First-principles data

| Formula | Space group | Case | Method | Remark | Result |
|---|---|---|---|---|---|
| ScIrSn | P-62m | (10-10) surface, 19.5 Å film | vdW-DF-cx | doubtful: it includes the strain energy of another functional's geometry | surface energy 1.81 J/m2 |
| orthorhombic Ir5Ti6W | Cmmm | - | DFT (r2SCAN) | - | density of states within about 0.4 eV of the Fermi level 0.808 states/eV per atom |
| hexagonal CHf2Tl | P63/mmc | - | DFT (PBEsol) | - | volume 17.4 Å³/atom |
| tetragonal Ga2Se2Te | I41md | Pd_{Ga} center, 1 out of 12 | DFT (PBEsol) | - | substitution energy 2.16 eV |
| tetragonal AlRh2Ta | I4/mmm | (100)-oriented surface, slab thickness = 4.0 Å | DFT-LDA | - | work function 4.84 eV |
| tetragonal Fe2NiPt | P4/mmm | - | PBEsol+DMFT | - | largest lasting moment of a d shell in the paramagnet 2.317 μB; largest instantaneous moment of a d shell 2.642 μB |
| tetragonal AlAs2Ga3P2 | P-4m2 | Be_{Al} center, 1 out of 4 | DFT (PBEsol) | - | substitution energy 1.08 eV |
| hexagonal Pd6SnTe2 | P-62m | (10-10)-oriented surface, slab thickness = 12.9 Å | DFT (r2SCAN) | - | calculated band gap 0.00 eV |